Calculated properties

monoclinic Te2BiAsCl2 (No. 8) by HSE06+D3(BJ) → formation enthalpy -0.49 eV per atom
Cr5Ga2C3 (R-3m) by r2SCAN meta-GGA (remark: doubtful: it includes the strain energy of another functional's geometry) → formation enthalpy -0.01 eV per atom
monoclinic Ni3S (No. 12) by SCAN+rVV10 (remark: doubtful: it includes the strain energy of another functional's geometry) → formation enthalpy -0.17 eV per atom
hexagonal Ta3Pd2PtIn3 (No. 189) by GGA-PBEsol → formation enthalpy -0.14 eV per atom